First-principles data

Pd27Te5 in F-43m by DFT-r2SCAN → net magnetic moment 0.00 μB per atom
CsBaPtAu2 in Cmcm by DFT-r2SCAN → density 9.01 g/cm³, energy above competing phases 72 meV/atom, cohesive energy 3.61 eV/atom, states at Fermi level 0.51 per eV per atom
CuGe12Si16P3 in P1 by derived from HSE06, and from the study of doping limits (r2SCAN, against HSE06's band edges) → span between the two doping limits -0.88 eV
WIrAl in F-43m, neutral aluminum vacancy defect (VAl) by DFT-r2SCAN → change of the net moment by a vacancy 0.00 μB